crystal, system, functional, remark, k_B T² d ln k_des/dT for the gaseous product at 250 °C [eV], base-10 logarithm of the product desorption rate constant in s⁻¹ at 250 °C
methylated amorphous SiO2 with 2.8 × 10¹⁴ Si-CH3/cm² and 1.4 × 10¹⁴ OH/cm² (SiOCH model), "reaction O-H* + MoCp2H2 → O-MoH2(C5H5)* + CpH (MoCp2H2 = bis(cyclopentadienyl)dihydridomolybdenum), 10 Pa gas pressure, 1.45 nm² cell", transition-state theory on optB88-vdW//r2SCAN+rVV10, not checked against measurements; one patch of a glass that a learned potential made; the slab may have a lower form, 1.30, 6.5
amorphous Si3N4 with surface densities of 4.3 NH2 and 4.3 NH per nm², "reaction [C5H7O2]* + Ru(chd)(CO)3 → [C5H7O2]Ru(chd)(CO)2* + CO (Ru(chd)(CO)3 = tricarbonyl(1,3-cyclohexadiene)ruthenium) at a full inhibitor layer of acetylacetone (enol) (bound by Hacac + NH2* → C5H7O2* + NH3; 3.4 per nm²), 10 Pa gas pressure, 1.16 nm² cell", transition-state theory on HSE06-D3(BJ)//r2SCAN+rVV10, not checked against measurements; its edge-sharing tetrahedra may be unusually reactive; one patch of a glass that a learned potential made; the slab has a lower form; with estimated vibrations, 0.16, 12.4
amorphous TiO2 with 4.1 OH per nm², "reaction O-H* + Hf(NMe2)4 → O-Hf(NMe2)3* + HNMe2 (Hf(NMe2)4 = tetrakis(dimethylamido)hafnium) at a full inhibitor layer of 3-hexyne (bound by hexyne + H* → C6H11*; 2.7 per nm²), less one molecule per cell,, 1.46 nm² cell, gas at 10 Pa", transition-state theory on HSE06-D3(BJ)//r2SCAN+rVV10, not checked against measurements; one patch of a glass that a learned potential made; the separated products may be too high; with estimated vibrations, 0.54, 12.8
"amorphous WO3 with 4.1 OH per nm² (a model of tungsten's native oxide), carrying the product of O-H* + MoO2Cl2 → O-MoO2Cl* + HCl", "reaction MoO2Cl* + H2 → MoHO2* + HCl, 10 Pa gas pressure, 1.46 nm² cell", transition-state theory on optB88-vdW//r2SCAN+rVV10, not checked against measurements; one patch of a glass that a learned potential made; the precursor's own reaction is doubtful, 0.23, 12.2